{"formula": "antiperovskite Co3PdN", "case": "(111) surface", "xc": "r2SCAN", "surface energy per unit area [J/m^2]": 1.94}
{"formula": "wurtzite-derived magnesium germanium nitride", "case": "(210) surface", "xc": "r2SCAN", "surface energy per unit area [J/m^2]": 2.01}
{"formula": "Er3Pd4Al4", "sg": "Immm", "xc": "r2SCAN", "bulk modulus B [GPa]": 111}
{"formula": "V7Os", "sg": "I4/mmm", "xc": "r2SCAN", "bulk modulus B [GPa]": 217}
{"formula": "Zr2Al3", "sg": "Cmmm", "case": "(111) surface", "xc": "r2SCAN", "surface energy per unit area [J/m^2]": 1.63}
{"formula": "Sc3Ga5O12", "sg": "Cm", "xc": "r2SCAN", "crystal density [g/cm^3]": 4.89, "decomposition energy ΔE_d (compound minus competing phases) [meV atom⁻¹]": 11, "cohesive energy per atom [eV/atom]": 5.76}
{"formula": "LuPt2Cu3", "sg": "P6/mmm", "case": "(11-20) surface", "xc": "r2SCAN+rVV10", "work function φ [eV]": 4.41}
{"formula": "Zr2CdN", "sg": "P63/mmc", "xc": "r2SCAN", "bulk modulus B [GPa]": 129}
{"formula": "In28Ga3BO48", "sg": "P-1", "xc": "r2SCAN", "bulk modulus B [GPa]": 153}
{"formula": "BaAl2Sb2O7", "sg": "R32", "xc": "r2SCAN", "net spin moment [μB/atom]": 0.00}
{"formula": "CrSiSe3", "sg": "R-3", "xc": "r2SCAN+rVV10", "E_exfol [meV/Å^2]": 18.4, "exfoliation energy without dispersion correction [meV/Å^2]": 3.6}
{"formula": "YIrO4", "sg": "P21/c", "xc": "r2SCAN", "bulk modulus B [GPa]": 154}